DFT results

formula, symmetry, system, theory, result
hafnium cobalt nickel silicide Hf3Co2Ni2Si5, "Pmm2, No. 25", at 8 gigapascals, DFT (r2SCAN), distance from silicon to the furthest atom in its first coordination sphere 3.071 Å; volume change -4.302 %
Pt2NiCoAl6 intermetallic, "P3m1, No. 156", -, MACE-MPA-0 (machine-learned potential), bulk modulus 153 GPa
magnesium cadmium zinc telluride MgCdZn4Te6, "Cm, No. 8", -, DFT-PBEsol, hole effective mass (harmonic mean over directions) 0.249 mₑ
In5AlP6, Pm, -, BEEF-vdW, cell volume per atom 25.6 A^3/atom